HSE06 hybrid DFT predicts that a neutral vacancy on the Al sublattice (site 3 of 5) in ordered Ga0.375Al0.625P0.125As0.875 in Pm (32-atom cell, chemical potentials of the pure elements) (remark: doubtful: it includes the strain energy of another functional's geometry) has a formation enthalpy of 5.1 eV.